First-principles data

Formula & System & Theory & Initial length of the Cl–Si bond to the surface [angstrom] & pre-recoil Bader charge Q_B of the Cl that receives the kick [e] \\
\hline
clean Si(100)-p(2×2) buckled-dimer surface after addition of 10.2 Cl atoms per nm² & recoil ejection of Cl from the surface, kick along the outward normal to the Cl atom, which has 1 Cl-Si bond to the surface and is outermost, 1.18 nm² cell at 0 K & r²SCAN & 2.04 & -0.72 \\